First-principles data

A Hf atom (in C4H13HfN2O; bonded to 2 N and O, and to 2 O of the surface) of the adsorbed product of the step O-Hf(NMe2)3* + H2O → O-Hf(NMe2)2(OH)* + HNMe2 (earlier: Hf(NMe2)4 binds at O-H and loses NMe2 as HNMe2) on hydroxylated m-ZrO2(-111) at a bridging OH coverage of 4.5 nm⁻² (coverage 0.75 per nm²) was studied in PBEsol ΔSCF on r2SCAN+rVV10 geometries (remark: its lab check passed, but had no case like this; its calibration, in a metal, may not carry over; the product may have lower forms; less sure for a transition metal in a compound), where its core-level Hf 4f7/2 binding energy (from the vacuum level of the adsorbate-free surface, calibrated to one measured line) equals 20.07 eV. Within r2SCAN ΔSCF on r2SCAN+rVV10 geometries, a surface Hf atom (bonded to 6 O, and to Cl of the adsorbate; 1.1 Å below the adsorbate-free surface's top heavy atom; one of 2 alike) beside intact adsorbed AlCl3 on pristine (-111) facet of m-HfO2 (coverage 0.76 per nm²) (remark: its lab check passed, but had no case like this; its calibration, in a metal, may not carry over; less sure for a transition metal in a compound) is found to have a core-level Hf 4f7/2 binding energy (from the vacuum level of the adsorbate-free surface, calibrated to one measured line) of 21.77 eV.